- InB₃N₄ (P4̄3m), ε_biax = +2% in the (111) plane: GGA-PBEsol total energy per atom referenced to zero strain 10.22 meV/atom, mean in-plane stress σ∥ (positive = tensile) 10.43 GPa
- intermetallic YZrIr₂Al (I4̄m2), uniaxial [001] strain of +1.2%: PET-OMat-S (machine-learned potential) total energy per atom referenced to zero strain 1.188 meV/atom, axial stress under uniaxial loading (tensile positive) 1.573 GPa
- CaCuTeF (P4/nmm), -1.5% biaxial strain in the (001) plane: LAK total energy per atom referenced to zero strain 3.009 meV/atom, mean in-plane stress σ∥ (positive = tensile) -1.646 GPa
- LuCoH₆ (lutetium cobalt hydride) (R3̄m), ε_biax = +0.75% in the (0001) plane: GGA-PBEsol total energy per atom referenced to zero strain 0.520 meV/atom, mean in-plane stress σ∥ (positive = tensile) 1.636 GPa